Calculated properties

orthorhombic perovskite ZrPbO3 (Pbam, No. 55), Re-on-Pb substitution, Wyckoff position 4h, coordinated by 8 O at 2.73 Å on average by r2SCAN meta-GGA (remark: the spin is unsure) => local moment on the Re atom (charge -1, in its PAW sphere) 1.72 μB, local moment on the Re atom (charge -2, in its PAW sphere) 0.86 μB